Computed values

| formula | case | functional | remark | result |
|---|---|---|---|---|
| amorphous InGaZnO4 of low density (4.75 g/cm³) | Ga atom (bonded to 4 O; 2.29 Å from the defect) at an O vacancy (charge +2; the missing O was bonded to 2 In and 1 Ga; nearest metals In at 2.2 Å, Ga at 2.3 Å, Zn at 2.8 Å and In at 3.3 Å) | DFT-r2SCAN | not checked against measurements; a learned potential made the glass; includes a lasting rearrangement of the glass; without the cell's charged background, about 0.2 eV higher per unit of positive charge; with the core hole its sign may differ | initial-state ΔBE(Ga 1s) vs. the Ga mean in the defect-free film -0.02 eV; Ga 1s BE shift (initial state only, same atom, defective minus pristine) 0.22 eV |
| gas-phase reaction Se(tBu)Cl → SeCl + tBu | - | PBE0-D3(BJ) | - | interatomic distance from selenium to the carbon atom of the leaving ligand in the reactant 1.979 Å; total Wiberg-Mayer bond index to the leaving ligand 0.91; inverse compliance constant of the breaking bond 199 N/m; Σq_Bader over the atoms of the leaving ligand, reactant state 0.04 e; ΔE_elec for dissociation into unrelaxed fragments 285 kJ mol⁻¹ |
| breakdown of C2H5 already adsorbed on ruthenium (10-15) into CH3* and CH2* | - | RPBE//rev-vdW-DF2 | not checked against measurements | energy of reaction with all species adsorbed separately -0.18 eV |
| S–Ar pair (neutral atoms, isolated) | head-on impact, CM-frame energies, lowest electronic state obtained | scalar-relativistic Hartree-Fock | not checked against measurements | closest-approach distance at 1000 eV 0.4407 Å; closest-approach distance at 3000 eV 0.2782 Å |
| Rh3/Ta(110) | most stable configuration found, no reaction with the surface | r²SCAN+rVV10 | this method missed its lab check | Eb/n relative to isolated adatoms (positive = attractive) -0.06 eV; ΔE for detaching one adatom to infinite separation on the surface -0.02 eV; E/atom above the bulk metal -0.91 eV; per-atom atomization energy of the supported cluster, to free atoms and the bare surface 6.69 eV |
| bare Cu(111) surface | ordered monolayer of the thiol C6H6S (R-SH → RS* + ½ H2, R = phenyl), 5.21 molecules per square nanometre, with 2 in the computational cell | r²SCAN+rVV10 on rev-vdW-DF2 geometries | not checked against measurements | WF of the uncoated surface 4.97 eV |
| amorphous SiO2 surface with 4.1 OH groups per nm² after bis(tert-butylimido)bis(dimethylamido)molybdenum reacts with O-H* to form O-Mo(NtBu)2(NMe2)* and release dimethylamine | reaction Mo(NtBu)2(NMe2)* + H2 → MoH(NtBu)(NHtBu)(NMe2)*, lateral cell area: 1.45 nm² | r²SCAN+rVV10 | one patch of a glass that a learned potential made; the slab has a lower form | H–N separation at the saddle point for the bond that forms 1.28 Å; Mo–H separation at the saddle point for the bond that forms 2.23 Å; H-H separation in the transition state, bond broken in the reaction 1.08 Å; lower bound on the magnitude of the imaginary vibrational frequency at the transition state 1304 cm^-1 |
| (110)-oriented W with a (2×1) superstructure of O in threefold hollows (one O per two surface W atoms) | reaction HfCp(NMe2)3 → Hf(C5H5)(NMe2)2* + NMe2* (HfCp(NMe2)3 = (cyclopentadienyl)tris(dimethylamido)hafnium), lateral cell area: 1.13 nm² | r²SCAN+rVV10 | not checked against measurements | ΔE, separated reactants → adsorbed products -2.56 eV |